| Formula | Symmetry | System | Theory | Remark | Result |
|---|---|---|---|---|---|
| hafnium niobium tin sulfide HfNbSn2S8 | - | neutral tin vacancy defect (Vac_Sn) (site 2 of 2) in a sheet, calculated in a cell of 36 atoms | hybrid DFT (HSE06) | doubtful | vacuum work function 6.8 eV |
| ordered HfPtS1.5Se2.5 | P3m1, trigonal | tantalum-for-hafnium substitution (Ta_Hf) (site 2 of 2), substitution level 1/8 | rVV10 | - | theoretical HOMO-LUMO gap 0.000 eV |
| ordered Sc0.4Ga0.2Al0.4N | R3m, rhombohedral | neutral scandium vacancy defect (Vac_Sc) (site 2 of 2), calculated in a cell of 40 atoms | DFT (PBEsol) | doubtful | M_tot per cell 0.406 μ_B; largest on-site spin moment 0.057 μ_B |
| zirconium molybdenum nitride ZrMoN2 | R-3, rhombohedral | neutral molybdenum vacancy defect (Vac_Mo) (site 2 of 2), calculated in a cell of 48 atoms | HSE03 | doubtful: a reported test of magnetic order or of stability may not show what is said of it | DOS near EF (about ±0.4 eV) 0.263 states/eV per atom |